First-principles data

additional F atom in a-TaN, in equilibrium with ideal F$_2$(g), most favorable site 50% filled, mean across cells; PBEsol on rescaled r2SCAN geometries (remark: not checked against measurements; a learned potential made the glass); log10 of the gas pressure in bar at 25 °C -115.4; log10 of the gas pressure in bar at 100 °C -90.4; log10 of the gas pressure in bar at 400 °C -46.4
gas-phase DI channel e⁻ + ZrCl(NH$_2$)$_3$ → 2e⁻ + Zr(NH$_2$)$_3$⁺ + Cl; PBE0-D3(BJ)//ωB97X-D3(BJ) (remark: not checked against measurements); thermochemical threshold at 0 K 10.89 eV
gaseous RhCp(CO)(OH2), name: aqua(carbonyl)(cyclopentadienyl)rhodium; PBE0-D3(BJ)//ωB97X-D3(BJ) (remark: not checked against measurements); IP_vert 6.52 eV; adiabatic ionization energy 6.23 eV; vertical electron affinity 0.26 eV; adiabatic EA (anion relaxes to weakly associated fragments) 1.27 eV
bimolecular gas-phase exchange SnCl$_4$ + SiH$_2$I$_2$ → SnCl$_3$I + SiH$_2$ClI; CCSD(T)//ωB97X-D3(BJ) (remark: not checked against measurements; its basis overbinds saddles with such heavy atoms, so the barrier is probably too low); enthalpy of the singlet transition state relative to the separated reactants at 298 K 101.1 kJ/mol
amorphous In-Ga-Zn oxide (In:Ga:Zn = 4:1:1), In atom (neighbours O at 2.04, 2.12, 2.12 and 2.31 Å; H at 1.87 Å; nearest metal Zn at 3.19 Å; 1.87 Å from the defect) at an O vacancy holding one H (charge +1; as H on metal; the missing O was bonded to 3 In and 1 Zn; nearest metals In at 2.0 Å, In at 2.2 Å, Zn at 2.3 Å, In at 2.4 Å and Zn at 3.2 Å); HSE06 ΔSCF on r2SCAN geometries (remark: not checked against measurements; a learned potential made the glass; without the cell's charged background, about 0.2 eV higher per unit of positive charge); In 3d core-level binding energy shift relative to the In average in the defect-free film 0.17 eV
the gas-phase ion-pair formation e⁻ + RuCpCl → RuCp⁺ + Cl⁻ + e⁻; PBE0-D3(BJ)//ωB97X-D3(BJ) (remark: not checked against measurements); thermochemical threshold at 0 K 7.10 eV
O$_2$ adsorbate on bixbyite In$_2$O$_3$(111) bearing 3.4 bridging F per nm² from fluorination, intact molecule, surface coverage 0.56 nm^-2; r2SCAN+rVV10 (remark: not checked against measurements); adsorption energy, defined as E(adsorbate/surface) − E(surface) − E(free adsorbate) -0.25 eV
amorphous In-Ga-Zn oxide (In:Ga:Zn = 1:3:2), O atom (bonded to 1 In, 1 Ga and 1 Zn; 2.86 Å from the defect) at an O vacancy (charge 0; the missing O was bonded to 3 Ga; nearest metals Ga at 1.4 Å, Ga at 1.6 Å, Ga at 3.3 Å, Zn at 3.3 Å and Zn at 3.3 Å); DFT (r2SCAN) (remark: not checked against measurements; a learned potential made the glass; with the core hole its sign may differ); ΔE$_B$(O 1s, initial state) with respect to the pristine-film O average -0.04 eV; initial-state ΔBE(O 1s) vs. the same atom without the defect 0.24 eV
wurtzite Al$_{0.75}$Sc$_{0.25}$N containing 12.5 at.% lutetium relative to total cations, cell and ions relaxed to zero stress, single Al$_{30}$Sc$_{12}$Lu$_6$N$_{48}$ SQS cell; hybrid DFT (HSE06) (remark: not checked against measurements); a-axis length 3.312 Å; cell length c 5.010 Å
In-Ga-O in the amorphous phase (In:Ga at. ratio 2:1), In atom (with a share of the trapped electrons; neighbours O at 2.14, 2.19, 2.31 and 2.36 Å; nearest metal In at 2.84 Å; 1.7 Å from the defect) at an O vacancy (charge 0; the missing O was bonded to 2 In and 1 Ga; nearest metals In at 1.7 Å, In at 1.7 Å, Ga at 2.6 Å, Ga at 3.1 Å and Ga at 3.3 Å); HSE06 ΔSCF on r2SCAN geometries (remark: not checked against measurements; a learned potential made the glass; it may ionize in a larger cell); In 3d core-level binding energy shift relative to the In average in the defect-free film -0.85 eV
Ag, point defect $\mathrm{Sc_{Ag}}$; DFT (PBEsol) (remark: this method missed its lab check); one third of the trace of the isotropic elastic dipole tensor, Tr(P)/3 (positive if the defect expands the lattice) 2.7 eV
gaseous FeCpCl, name: chloro(cyclopentadienyl)iron; PBE0-D3(BJ)//ωB97X-D3(BJ) (remark: not checked against measurements); IP_vert 8.37 eV; vertical electron affinity 0.99 eV; adiabatic electron affinity (EA_a) 1.05 eV; E(neutral) − E(anion) at the anion's equilibrium geometry 1.07 eV
electron-impact dissociative attachment of AlH$_2$(OH$_2$) gas forming AlH(OH$_2$) and H⁻; r2SCAN-D4//ωB97X-D3(BJ) (remark: not checked against measurements; a structure keeps a stray imaginary mode); thermochemical threshold at 0 K 1.86 eV
interstitial O in amorphous In-Zn oxide (In:Zn = 2:1), at a site where it rests at charge 0 as a peroxide ion, with O bonded to In at 2.21 Å, In at 2.27 Å, In at 2.27 Å, and O bonded to In at 2.09 Å, In at 2.36 Å, In at 2.64 Å, Fermi level at the conduction band minimum, against ½O2; HSE06 (relaxed in HSE06) (remark: a learned potential made the glass; not checked against measurements, and a related check on crystals missed; one site in one model); formation energy of the defect in the 0 charge state 0.97 eV; formation energy of the defect in the -1 charge state 0.57 eV; formation energy of the defect in the -2 charge state -0.58 eV
amorphous In-Ga-Zn oxide (In:Ga:Zn = 10:1:1), O atom (bonded to 2 In and 2 Zn; 3.49 Å from the defect) at an O vacancy holding one H (charge +1; as H on metal; the missing O was bonded to 3 In and 1 Zn; nearest metals In at 2.1 Å, In at 2.2 Å, Zn at 2.4 Å, In at 2.8 Å and In at 3.4 Å); DFT (r2SCAN) (remark: not checked against measurements; a learned potential made the glass; without the cell's charged background, about 0.2 eV higher per unit of positive charge; with the core hole its sign may differ); ΔE$_B$(O 1s, initial state) with respect to the pristine-film O average -0.14 eV; initial-state ΔBE(O 1s) vs. the same atom without the defect -0.13 eV
formation of the Al(SiH$_3$)$_2$⁻ product ion from gas-phase Al(SiH$_3$)$_3$⁻ by SiH$_3$ loss; ωB97M-V//ωB97X-D3(BJ) (remark: not checked against measurements); ΔE$_{diss}$(0 K) 2.42 eV
a-InGaZnO (In:Ga:Zn = 3:2:1) with one O atom replaced by N, where the removed O had bonds to Ga (1.87 Å), Zn (2.04 and 2.09 Å) and In (2.10 Å); HISS (remark: a learned potential made the glass; not checked against measurements, and a related check on crystals missed; a single hole may be bound too weakly; one site in one model; includes a lasting rearrangement of the glass); effective electron–electron correlation energy U 0.05 eV
Al7BN8 (space group Cm), Na on B's site, an ordered alloy; DFT (r2SCAN); net atomic charge of Na from Bader analysis, defect charge state -2 0.82 e
a regular Si-Si bond near the interface of SiO2 on Si(001) under 1.5% biaxial compression, 1.5 Å into the Si from interface 1, at a site bonded to 1 O + 3 Si; HISS (remark: one site in one model; one charge is only metastable; a lower state of another sort isn't counted; the same calculation in HSE06 missed its lab check); (+2/0) charge transition level above the Si VBM -0.50 eV
Ge:Ga (Fd-3m, [Ga] = 3.4×10²⁰ cm⁻³, 0.781% of Ge sites), periodic arrangement of neutral dopant atoms, undoped bulk r2SCAN cell dimensions, without spin-orbit coupling, E$_{CBM}$ evaluated at L; DFT (r2SCAN) (remark: not checked against measurements); E$_{VBM}$ − E$_F$ 0.212 eV; distance of the Fermi level below the bottom of the conduction band 0.639 eV
aqueous [Sc(NH$_2$OH)(H$_2$O)$_6$]³⁺ ion, capped octahedral, singlet, ligand bound by 1 O on N, protonated at amine N; ligand, in any protonation state: hydroxylamine; ωB97M-V/SMD//B3LYP-D4 with no outer waters; intrinsic atomic orbital partial charge on scandium 1.49 e; Σq_IAO over the NH$_2$OH ligand 0.34 e; mean q$_{IAO}$ per H₂O ligand 0.19 e; q$_{IAO}$(most positive H) 0.444 e
diamond-cubic Ge (space group Fd-3m), As on Ge's site next to P on Ge's site, in its lowest form at each charge; hybrid DFT (HSE06) (remark: the pair may not be bound); lowest eigenvalue of the elastic dipole tensor in charge state +1, with the Fermi level at the VBM (positive for lattice expansion) -2.5 eV; second-largest principal value of the elastic dipole tensor P$_{ij}$ at q = +1 with the Fermi level at the valence band edge (positive sign for expansion) -2.5 eV; largest eigenvalue of the defect force-dipole tensor at charge +1, with the Fermi level at the valence band edge (positive when the defect expands the lattice) 7.1 eV
non-crystalline InGaZnO$_4$ formed by cooling at 270 kelvin per picosecond, In atom (bonded to 5 O at 2.00 to 2.35 Å), melt-quench model no. 3, without defects; r2SCAN with semicore states (remark: such values missed their lab check, which had only other elements; a learned potential made the glass; the sign means little, as η is near 1); ¹¹⁵In quadrupolar coupling constant C_Q -312 MHz
additional H atom in a-Pd$_{80}$Si$_{20}$, mean of the per-cell values; DFT (r2SCAN) (remark: this method missed its lab check on diffusion barriers; a learned potential made the glass); zero-point correction to the solution energy at the most stable site (from H2 gas) -0.01 eV; zero-point correction to the activation energy of permeation (from H2 gas) 0.03 eV; zero-point correction to the activation energy of diffusion 0.04 eV
amorphous SiO$_2$ with 4.1 OH/nm², band of the O-H stretch of hydrogen-bonded OH bonded to Si (the 3rd highest in wavenumber of 3 such; one mode per cell) at the reacting site after the step O-H* + SiMe2(NMe2)2 → O-SiMe(NMe2)2* + CH4, computational cell 1.5 nm² in area; r2SCAN+rVV10 (remark: such values missed their lab check in r2SCAN+rVV10; one small patch, and a learned potential made the glass; the product may have lower forms); harmonic frequency 2836 cm-1; harmonic band position after H → D exchange 2084 cm-1
Nb(110) bearing 3.3 terrace Br per nm², etch step *NbBr + *Br → NbBr2(g) (the Nb is an adatom, and takes Br from the terrace), periodic surface cell, 1.23 nm² in area; rev-vdW-DF2//r2SCAN+rVV10 (remark: not checked against measurements); E$_a$ 0.03 eV; activation energy of the reverse reaction, measured from the adsorbed products 0.13 eV
bare Mo(110) as against amorphous HfO$_2$ with 6.7 × 10¹⁴ OH/cm², initial uptake of tetrakis(dimethylamido)hafnium after the inhibitor butylphosphonic acid (100 Pa; a layer with a one-molecule gap in each cell wherever it stays), precursor supplied at 10 Pa; transition-state theory on rev-vdW-DF2//r2SCAN+rVV10 (no better than guessing on published processes) (remark: this method missed its lab check on sticking probabilities; first steps on ideal surfaces, not a film's selectivity; one patch of a glass that a learned potential made; the limits are for a further step that takes 1 s or no time; this approach missed its lab check on selectivity; uptake on HfO2 may be too high; uptake on Mo(110) may be too low); log10 uptake-rate ratio, Mo(110) over HfO$_2$, at 150 °C (lower bound) -53.3; log10 uptake-rate ratio, Mo(110) over HfO$_2$, at 250 °C (lower bound) -45.0; upper estimate of log10 of the uptake rate on Mo(110) relative to HfO$_2$ at 150 °C -50.4; upper estimate of log10 of the uptake rate on Mo(110) relative to HfO$_2$ at 250 °C -40.7
reaction Ru(chd)(CO)3* → Ru(chd)(CO)2* + CO* on Ru(0001) precovered with 1.3 chd per nm², 1.59 nm² cell, chd: 1,3-cyclohexadiene; rev-vdW-DF2 (remark: this method missed its lab check on clean surfaces' barriers; the search may have missed a lower arrangement of the layer); energy barrier for the surface reaction from the adsorbed initial state 0.36 eV; transition-state energy referenced to the vapor-phase reactant -3.33 eV; ΔE$_{TS}$ relative to the clean surface (gas-phase reference for both) 0.20 eV
amorphous In-Ga-Zn oxide (In:Ga:Zn = 3:1:2), O atom (bonded to 1 In and 3 Zn; 2.80 Å from the defect) at an O vacancy (charge +2; the missing O was bonded to 1 In, 1 Ga and 2 Zn; nearest metals Ga at 1.9 Å, In at 2.4 Å, Zn at 2.4 Å, Zn at 2.9 Å and Zn at 3.0 Å); DFT (r2SCAN) (remark: not checked against measurements; a learned potential made the glass; includes a lasting rearrangement of the glass; without the cell's charged background, about 0.2 eV higher per unit of positive charge; with the core hole its sign may differ); ΔE$_B$(O 1s, initial state) with respect to the pristine-film O average 0.00 eV; initial-state ΔBE(O 1s) vs. the same atom without the defect -0.31 eV
Si (space group Fd-3m), interstitial He at the coherent twin boundary on (111), defect charge 0, most favorable bulk site taken as zero; PBEsol on rescaled r2SCAN geometries (VASP) (remark: not checked against measurements); relative energy of the site adjacent to 6 silicon atoms at a distance of 0.0 Å from the middle of the fault -0.300 eV
Al-Sc compound Al$_3$Sc, B step (close-packed, with a triangular microfacet) on the (111) surface, L12 structure, unreconstructed, one layer high, from the vicinal (332) surface with terraces 13.3 Å wide, second lowest-energy edge termination in PBEsol at midway chemical potentials, whose least coordinated atom is Sc with 7 neighbours, with 0.33 more Sc atoms per period than the crystal and its terraces would have; r2SCAN+rVV10 on rescaled PBEsol geometries (remark: such dipoles came out smaller than the few measured ones); step-induced dipole moment μ per edge repeat (μ > 0 lowers the work function) 0.537 D
normal In-O bond near the interface of a-Al$_2$O$_3$ on a-InGaZn$_4$O$_7$, 2.0 Å into the amorphous InGaZn4O7 from interface 2, total charge 0, reaction: In-O + H2 → In-H + H-O; RPBE + transition-state theory with a kT/h prefactor (remark: one path at one site in one model; not checked against measurements); log₁₀ of the forward reaction rate (s⁻¹) including zero-point energy at 125 °C 1.0; log₁₀ of the forward reaction rate (s⁻¹) including zero-point energy at 400 °C 6.1; base-10 logarithm of the reverse rate constant (s⁻¹) including zero-point energy at 125 °C 9.3; base-10 logarithm of the reverse rate constant (s⁻¹) including zero-point energy at 400 °C 11.0